rhombohedral Cr$_4$AcSe$_8$ [R-3m, No. 166] by r2SCAN+rVV10 → N(E$_F$) 0.29 per eV per atom
orthorhombic Au$_5$PtBa$_6$ [Cmmm, No. 65] by DFT (r2SCAN) → N(E$_F$) 0.75 per eV per atom